Simulation summary

crystal; theory; remark; activation energy from the adsorbed reactant [eV]
surface reaction CH3CNHCH2_ads → CH3CNHCH_ads + H_ads on single-crystal Ir(111); r²SCAN+rVV10//rev-vdW-DF2; the same calculation in rev-vdW-DF2 missed its lab check; 0.44